PET-OMat-S (machine-learned potential) predicts that Ni2PdCoGe2Si2 (#6) (1 + 1 superlattice) has a Debye characteristic temperature from elastic data of 395.9 K. Experiment gives Fe2Zr (Fd-3m) an ordered moment of 1.56 μB (MgCu2 type, for Fe). DFT (PBE) predicts that C15 Fe2Zr (#227) has a near-Fermi-level density of states (DOS, window half-width ≈ 0.4 eV) of 0.889 states/eV per atom, a spin polarization around the Fermi energy of -14.30 % and a maximum spin magnetic moment on a single atom of 1.823 μB. PET-OMat-S+D3(BJ) (machine-learned potential) predicts that In2IBr (Amm2) (1 + 1 superlattice) has a volume per atom of 33.8 Å3/atom. PBEsol+D3(BJ) predicts that AlSbO3 (Pm-3m) has a hole eff. mass (directional harmonic avg.) of 0.250 mₑ. DFT-LDA predicts that a two-dimensional (2D) nanosheet of PbSe (lead selenide) (two layers, turned 180°, Pb over Pb) has a theoretical electronic band gap of 0.30 eV. Experiment gives MoB2 (phase not stated) a formation enthalpy of -23 kcal/mol (298 K). DFT (PBEsol) gives MoB2 (molybdenum diboride) (#194) a formation energy from the elements of -0.48 eV/atom. DFT-LDA gives a two-dimensional (2D) nanosheet of GeSe2 (germanium diselenide) (two layers, turned 180°, Se over a deeper Se) a work function of 5.78 eV. Experiment gives AlP (F-43m) a formation enthalpy of -39.8 kcal/mol (298 K). SevenNet-0 (machine-learned potential) predicts that zinc-blende aluminum phosphide has a formation energy from the elements of -0.65 eV/atom.